Calculated properties

Formula & Space group & System & Functional & Remark & Result \\
\hline
orthorhombic Ta₂MoO₈ & Cmmm, No. 65 & - & PET-OMAD-S (machine-learned potential) & - & atomic volume 14 Å^3/atom \\
rhombohedral GaAl₃BAs₅ & R3m, No. 160 & - & r²SCAN & - & atomic volume 21 Å^3/atom \\
trigonal Sr₃NbFe₂Se₉ & P3̄m1, No. 164 & - & r²SCAN & - & net magnetic moment μ 0.6 μB/atom \\
rhombohedral SnBi₂PbO₆ & R3, No. 146 & using the FeBi₂PbO₆ cell parameters & GGA-PBEsol & - & calculated direct band gap 2.240 eV \\
orthorhombic Ca₂PtO₄ & Cmmm, No. 65 & - & MACE-MPA-0 (machine-learned potential) & - & enthalpy of formation -2.2 eV atom⁻¹ \\
hexagonal Pt₅Cu & P6̄m2, No. 187 & - & HSE & - & DOS within ~0.2 eV of E_F 0.828 states/eV per atom \\
rhombohedral rubidium dibromoiodate (RbIBr₂) & R3̄m, No. 166 & uniaxially strained by -1.2% along [0001] & r²SCAN & - & atomic volume 55 Å^3/atom \\
rhombohedral MgFeCl₆ & R3̄, No. 148 & spin-polarized, FM & SOGGA & - & net magnetic moment μ 0.2 μB/atom \\
rhombohedral FeRh₄Si₂ & R3̄m, No. 166 & - & PET-OMat-S (machine-learned potential) & - & atomic volume 14 Å^3/atom \\
BaNi4O7 & P63/m & - & r²SCAN & - & DOS within ~0.4 eV of E_F 0.306 states/eV per atom; spin polarisation in the vicinity of the Fermi level -98.03 %; max. atomic spin moment m_s 1.659 Bohr magnetons \\
trigonal Ni₂Cu₄Al₉ & P3̄m1, No. 164 & at p = 5 GPa & EAM (force field) & - & atomic volume 15 Å^3/atom \\
orthorhombic Co₄PdFe & Pmm2, No. 25 & - & DFT-LDA & - & atomic volume 11 Å^3/atom \\
monoclinic CaS₂O₅ & C2/c, No. 15 & - & r²SCAN & - & reciprocal of the direction-averaged inverse hole effective mass 4.829 m₀ \\
cubic CrMn₂ & Fd3̄m, No. 227 & using the WMn₂ cell parameters & DFT-LDA & - & DOS within ~0.2 eV of E_F 1.663 states/eV per atom; max. atomic spin moment m_s 0.000 Bohr magnetons \\
cubic NpGa₃ & Pm3̄m, No. 221 & - & optPBE-vdW & - & net magnetic moment μ 0.0 μB/atom \\
cubic HfFeCd₄ & F4̄3m, No. 216 & - & GGA-PBEsol & not the ground state; doubtful & enthalpy of formation 0.4 eV atom⁻¹ \\